Simulation summary

- substitutional fluorine impurity (F_O) in low-density (5.53 g cm⁻³) amorphous InGaZnO4, E_F = E_CBM, μ referenced to ½F2 and ½O2: DFT-r2SCAN (remark: a learned potential made the glass; not checked against measurements) σ(E_f) over sites, q = +1 0.37 eV